According to DFT (r2SCAN), Mn substituting for Al at the Σ3 (112)[1-10] symmetric tilt grain boundary in L12 Al3Sc (0.61 solute atoms per nm²) has a min. Mn-Al interatomic distance, d_min of 2.77 Å, a min. Mn-Sc interatomic distance, d_min of 2.90 Å, a Bader charge of the Mn solute of -0.06 e, a segregation-induced normal expansion of the grain boundary, relative to the undecorated boundary of -0.01 Å and a Mn solute magnetic moment of 3.84 Bohr magnetons.